At the PBEsol (partly with r2SCAN force constants) + T-matrix and Boltzmann transport level, Ca on Si's site in 3C-SiC in F-43m (charge +1, 3 unpaired electrons, no free-carrier scattering, 1e20 defects/cm³) (remark: the same calculation in r2SCAN missed its lab check on dopants that give free carriers; the defect's scattering is probably a little low; leaves out scattering by the defect's spin or reorientation; from a small supercell, whose images affect the defect strongly) shows a mean phonon-defect scattering rate τ⁻¹ at a frequency of 2 THz of 2.0 ns⁻¹, a mean phonon-defect scattering rate τ⁻¹ at a frequency of 3 THz of 42 ns⁻¹, a mean phonon-defect scattering rate τ⁻¹ at a frequency of 4 THz of 420 ns⁻¹, a mean phonon-defect scattering rate τ⁻¹ at a frequency of 6 THz of 67 ns⁻¹, a mean phonon-defect scattering rate τ⁻¹ at a frequency of 8 THz of 110 ns⁻¹ and a mean phonon-defect scattering rate τ⁻¹ at a frequency of 12 THz of 130 ns⁻¹.